{"compound": "pristine TiN(100) surface", "system": "reaction AlMe2Cl → AlMeCl* + Me* (dissociative adsorption), 1.16 nm² cell", "method": "RPBE//r2SCAN+rVV10", "remark": "r2SCAN+rVV10 missed its lab check on barriers; its electronic state is in doubt", "activation barrier (from the adsorbed state) [eV]": 1.80, "transition-state energy (relative to the separated reactants) [eV]": 1.01, "reverse barrier [eV]": 0.03}
{"compound": "rhombohedral Bi₂Te₃", "system": "Zn(Bi) defect", "method": "r2SCAN+rVV10", "Bader charge of the Zn atom (defect charge -1) [e]": 0.56}
{"compound": "tantalum nitride (TaN)", "space_group": "P6̄2m, hexagonal", "system": "lithium diffusion via vacancies, on Ta's site, paired with a vacancy of Ta", "method": "optB86b-vdW on r2SCAN geometries", "remark": "not checked against measurements; may not be converged with the cell's size; a structure wasn't relaxed in its final electronic state", "solute-vacancy binding energy (positive if they attract) [eV]": -0.51}
{"compound": "SnSSe (S-Sn-Se from the bottom) on PtSe₂ bilayer sliding from AbC AbC to AbC BcA stacking", "system": "sites lettered from the bottom, anions in capitals, strained to a common lattice", "method": "HSE06-D3(BJ) on r2SCAN+rVV10 geometries", "remark": "not checked against measurements", "change in the electrostatic potential step (vacuum above minus below) [mV]": -68.4, "switchable 2D polarization (half the magnitude of the change in the vertical dipole per area) [pC/m]": 0.303}